DFT results

DFT (r2SCAN) gives LuZrHgGa₂ (space group Cmmm) a bulk modulus B of 99 GPa. DFT (r2SCAN) gives YMgAg₂ (space group Fm-3m) (NSP calculation) a bulk modulus B of 71 GPa. DFT (r2SCAN) gives Ba₂Sc₂O₅ (space group P4/nmm) a bulk modulus B of 87 GPa. r²SCAN+rVV10 gives AgSbCl (space group P-3m1) a bulk modulus B of 42 GPa. DFT (r2SCAN) gives W₂Ni₂BeB (space group Pmn2₁) a bulk modulus B of 294 GPa. r²SCAN+rVV10 gives K₃Sc₃Zr₂O₁₀ (space group Ama2) a bulk modulus B of 82 GPa. DFT (r2SCAN) gives Ni5CuSiAs2 (space group Amm2) a bulk modulus B of 173 GPa. DFT-PBE predicts that CuTiSnS₄ (space group Imma) has a bulk modulus B of 72 GPa.